Q: What does MS2 give for Pb2SnI6 in No. 156 (+3% biaxial strain in the (0001) plane)?
A: The hole eff. mass (directional harmonic avg.) is 1.880 m_e.

Task: estimate the DFT-PBEsol result for L12 Ni3Pd in Pm-3m (spins ferromagnetic) (remark: doubtful).
Answer: ⟨vF⟩ 2.468 10⁵ m/s

Q: What does DFT-PBEsol give for PbCoOSe in No. 63?
A: The magnetization M is 0.72 μB per atom.

Task: estimate the DFT-HSE06 result for TiRuIrAl in No. 99 (+3.6% biaxial strain in the (110) plane).
Answer: theoretical energy band gap 0.00 eV